formula, system, method, remark, result
an adlayer of CH3C on Al/Ru-terminated RuAl(110), 1.01 nm² cell, optB88-vdW//rev-vdW-DF2, "not checked against measurements; a forced packing, past saturation", "mean reaction energy per adsorbate for forming the adlayer from CH₄(g) and H₂(g), at 11.8 nm⁻² 2.43 eV"
adlayer of atomic Ni on Ni/Si-terminated NiSi(010) (axes b < a < c), simulation cell of 1.16 nm² in the surface plane, rev-vdW-DF2, "not checked against measurements; the surface itself rearranges; may be far too high, as forms that rebuild the surface were set aside", mean energy of formation per adsorbate from Ni(s) at 17.3 per nm² -0.05 eV